Computed values

compound	space group	case	method	result
trigonal AlGeO$_3$	P$\bar{3}$1m	-	Slack's formula on r2SCAN's elastic constants	lattice thermal conductivity at 300 K by Slack's formula 12.8 W/(m K)
tetragonal UZnGe$_2$	P4/mmm	-	r²SCAN	volume 19.0 Å³ per atom
tetragonal LaMnCuP$_2$ (103) surface	I$\bar{4}$m2	-	r²SCAN	surface energy 0.80 J/m²
HfMoSi	Pnma	(101) surface, slab: large	r²SCAN	adsorption energy of F by r2SCAN -2.399 eV
MgCdSeS	P3m1	-	r2SCAN+rVV10	formation energy -1.15 eV per atom
hexagonal thallium(I) orthoborate (Tl$_3$BO$_3$)	P6$_3$/m	-	r²SCAN	electronic permittivity by r2SCAN 5.45
cubic In$_7$AlAs$_8$	F$\bar{4}$3m	Pd$_{i}$	the study of a defect (r2SCAN+rVV10, against HSE06's band edges)	defect's formation energy in mid-gap, under the growth that favours it 1.60 eV; interstitial's formation energy in mid-gap, from its element 0.82 eV
Sr2SeBr2	P-3m1	Bi on Sr's site	the study of a defect in HSE06 (with r2SCAN+rVV10's lattice and size correction)	defect's donor level by HSE06, below the conduction-band bottom 1.45 eV; defect's acceptor level by HSE06, above the valence-band top 3.16 eV; defect's deepest level by HSE06, from the nearer band edge 1.45 eV